{"formula": "ordered Si₀.₅Ge₀.₅", "sg": "#44", "case": "neutral hydrogen interstitial (Hᵢ), 32-atom cell", "xc": "GFN1-xTB (tight binding)", "computed gap between filled and empty levels [eV]": 0.000}